At the r2SCAN meta-GGA level, monoclinic ZnGa2Se2S2 in No. 5 shows an elastic stiffness C44 of 41.5 GPa, an elastic stiffness C55 of 18.6 GPa, an elastic stiffness C66 of 40.1 GPa, an elastic stiffness C15 of -1.5 GPa, an elastic stiffness C25 of -0.1 GPa and an elastic stiffness C35 of 0.7 GPa.
At the r²SCAN+rVV10 and r²SCAN level, orthorhombic Cs2Te3 (cesium telluride) in No. 36 shows an elastic stiffness C11 of 24.7 GPa, an elastic stiffness C12 of 11.0 GPa, an elastic stiffness C13 of 7.9 GPa, an elastic stiffness C22 of 22.9 GPa, an elastic stiffness C23 of 8.4 GPa and an elastic stiffness C33 of 22.2 GPa.
According to r²SCAN+rVV10 and r²SCAN, tetragonal ordered AlSb0.5As0.5 in No. 122 has an elastic stiffness C11 of 101 GPa, an elastic stiffness C12 of 49.2 GPa, an elastic stiffness C13 of 49.5 GPa, an elastic stiffness C33 of 100 GPa, an elastic stiffness C44 of 49.0 GPa and an elastic stiffness C66 of 48.7 GPa.
According to r2SCAN meta-GGA, Cu2InAlSe4 in I-4 has an elastic stiffness C16 of -0.5 GPa.
According to r²SCAN+U and HSE06, CrNb3(PO4)6 in R3 has an elastic stiffness C15 of -0.4 GPa.
At the r2SCAN meta-GGA level, tetragonal MgIn2GeN4 in No. 121 shows an elastic stiffness C11 of 212 GPa, an elastic stiffness C12 of 113 GPa, an elastic stiffness C13 of 127 GPa, an elastic stiffness C33 of 187 GPa, an elastic stiffness C44 of 107 GPa and an elastic stiffness C66 of 95.1 GPa.
At the r2SCAN meta-GGA level, orthorhombic Zn2InPN4 in No. 31 shows an elastic stiffness C11 of 313 GPa, an elastic stiffness C12 of 136 GPa, an elastic stiffness C13 of 109 GPa, an elastic stiffness C22 of 287 GPa, an elastic stiffness C23 of 92.9 GPa and an elastic stiffness C33 of 356 GPa.
According to r²SCAN+U and HSE06, monoclinic SnV3O8 (tin vanadium oxide) in No. 8 has an elastic stiffness C11 of 278 GPa, an elastic stiffness C12 of 103 GPa, an elastic stiffness C13 of 101 GPa, an elastic stiffness C22 of 304 GPa, an elastic stiffness C23 of 97.8 GPa and an elastic stiffness C33 of 296 GPa.
At the r2SCAN meta-GGA level, monoclinic BaSrMgSi2O7 in No. 4 shows an elastic stiffness C44 of 55.2 GPa, an elastic stiffness C55 of 46.1 GPa, an elastic stiffness C66 of 42.1 GPa, an elastic stiffness C15 of -2.4 GPa, an elastic stiffness C25 of 1.6 GPa and an elastic stiffness C35 of -2.9 GPa.
At the r²SCAN+U and HSE06 level, monoclinic Sr3HfV2O9 (strontium hafnium vanadium oxide) in No. 5 shows an elastic stiffness C46 of 8.2 GPa.
At the r²SCAN+rVV10 and r²SCAN level, orthorhombic ordered Mg0.75Hg0.25Se in No. 31 shows an elastic stiffness C11 of 72.8 GPa, an elastic stiffness C12 of 43.1 GPa, an elastic stiffness C13 of 36.7 GPa, an elastic stiffness C22 of 72.4 GPa, an elastic stiffness C23 of 36.7 GPa and an elastic stiffness C33 of 81.7 GPa.
At the r2SCAN meta-GGA level, MgZnF4 in Pnc2 shows an elastic stiffness C44 of 60.2 GPa, an elastic stiffness C55 of 40.9 GPa and an elastic stiffness C66 of 51.8 GPa.
According to r2SCAN meta-GGA, trigonal ordered Ge0.5Si0.5O2 in No. 152 has an elastic stiffness C11 of 73.3 GPa, an elastic stiffness C12 of 20.6 GPa, an elastic stiffness C13 of 22.6 GPa, an elastic stiffness C33 of 112 GPa, an elastic stiffness C44 of 46.9 GPa and an elastic stiffness C14 of 6.6 GPa.
At the r²SCAN+U and PBEsol+U level, tetragonal Sr3FeMoO7 (strontium iron molybdenum oxide) in No. 107 shows an elastic stiffness C11 of 259 GPa, an elastic stiffness C12 of 78.9 GPa, an elastic stiffness C13 of 83.0 GPa, an elastic stiffness C33 of 180 GPa, an elastic stiffness C44 of 53.4 GPa and an elastic stiffness C66 of 76.6 GPa.
According to r2SCAN meta-GGA, tetragonal Zr2Ni2InSb (zirconium nickel indium antimonide) in No. 122 has an elastic stiffness C11 of 251 GPa, an elastic stiffness C12 of 69.1 GPa, an elastic stiffness C13 of 70.1 GPa, an elastic stiffness C33 of 246 GPa, an elastic stiffness C44 of 69.8 GPa and an elastic stiffness C66 of 70.3 GPa.
At the r2SCAN meta-GGA level, Mg3SeS2 in Cc shows an elastic stiffness C46 of -9.0 GPa.
According to r2SCAN meta-GGA, Ge3N4 in I-43d has an elastic stiffness C11 of 292 GPa, an elastic stiffness C12 of 164 GPa and an elastic stiffness C44 of 163 GPa.
According to r2SCAN meta-GGA, Mg2ZnMoO6 in R3 has an elastic stiffness C11 of 239 GPa, an elastic stiffness C12 of 89.1 GPa, an elastic stiffness C13 of 19.4 GPa, an elastic stiffness C33 of 123 GPa, an elastic stiffness C44 of 40.3 GPa and an elastic stiffness C14 of 16.2 GPa.
According to r2SCAN meta-GGA, HoAgSe2 in P212121 has an elastic stiffness C44 of 29.6 GPa, an elastic stiffness C55 of 28.9 GPa and an elastic stiffness C66 of 23.3 GPa.
According to r²SCAN+U and HSE06, monoclinic CaLaFeCrO6 in No. 7 has an elastic stiffness C44 of 107 GPa, an elastic stiffness C55 of 97.7 GPa, an elastic stiffness C66 of 83.8 GPa, an elastic stiffness C15 of -1.0 GPa, an elastic stiffness C25 of 0.5 GPa and an elastic stiffness C35 of -1.8 GPa.
At the r2SCAN meta-GGA level, cubic CuSc5S8 (copper scandium sulfide) in No. 216 shows an elastic stiffness C11 of 107 GPa, an elastic stiffness C12 of 66.5 GPa and an elastic stiffness C44 of 34.9 GPa.
At the r²SCAN+U and HSE06 level, tetragonal NiIrSbO6 in No. 102 shows an elastic stiffness C11 of 269 GPa, an elastic stiffness C12 of 186 GPa, an elastic stiffness C13 of 153 GPa, an elastic stiffness C33 of 450 GPa, an elastic stiffness C44 of 111 GPa and an elastic stiffness C66 of 197 GPa.
According to r2SCAN meta-GGA, monoclinic Cu2MgSiSe2S2 in No. 5 has an elastic stiffness C11 of 109 GPa, an elastic stiffness C12 of 61.7 GPa, an elastic stiffness C13 of 46.1 GPa, an elastic stiffness C22 of 101 GPa, an elastic stiffness C23 of 63.7 GPa and an elastic stiffness C33 of 112 GPa.
According to r2SCAN meta-GGA, ScGa7N8 in Cm has an elastic stiffness C11 of 337 GPa, an elastic stiffness C12 of 110 GPa, an elastic stiffness C13 of 109 GPa, an elastic stiffness C22 of 323 GPa, an elastic stiffness C23 of 132 GPa and an elastic stiffness C33 of 326 GPa.